Simulation summary

According to GW (G₀W₀@PBEsol), BiScO3 (R3c, rhombohedral) (5 GPa) has a calculated band gap of 4.05 eV.